First-principles data

Crystal, Space group, Functional, Result
tetragonal TiNi₄P₂, P4₂/mnm, DFT (r2SCAN), D_calc 7.09 g/cm3; energy relative to competing phases 15 meV per atom; cohesive energy per atom 5.02 eV atom⁻¹; DOS at EF 0.73 per eV per atom
Hf7ZrO16, I-4m2, DFT (r2SCAN), D_calc 9.94 g/cm3; energy relative to competing phases 45 meV per atom; cohesive energy per atom 7.74 eV atom⁻¹
Re2Rh, Cmcm, r²SCAN+rVV10, D_calc 18.58 g/cm3; energy relative to competing phases 29 meV per atom; cohesive energy per atom 7.43 eV atom⁻¹; DOS at EF 0.66 per eV per atom
monoclinic Dy₂MgSnO₆, P2₁/c, DFT (r2SCAN), D_calc 7.88 g/cm3; energy relative to competing phases 20 meV per atom